Computed values

Compound, Space group, System, Functional, Result
Nb3In, Pm-3n, "biaxially strained by +1% in the (110) plane, cell otherwise fixed", r2SCAN+SOC, N(E) within ~0.2 eV of EF 1.503 states/eV per atom; strain-induced change in total energy 3.659 meV per atom; average in-plane stress (tensile positive) 3.049 GPa
MoTaS2Se2, P-6m2, -, rVV10+SOC, N(E) within ~0.2 eV of EF 0.483 states/eV per atom
HfZrAu2, P4mm, -, DFT-HSE06, N(E) within ~0.2 eV of EF 0.416 states/eV per atom; average Fermi velocity 5.357 10⁵ m/s; modulus of rigidity (Hill average) 68.36 GPa; isotropic Young's modulus in the Voigt–Reuss–Hill (VRH) scheme 177.1 GPa; single-crystal elastic constant C11 199.3 GPa; single-crystal elastic constant C12 118.6 GPa
PdSnTe, F-43m, -, DFT-r2SCAN, N(E) within ~0.2 eV of EF 0.196 states/eV per atom; average Fermi velocity 3.993 10⁵ m/s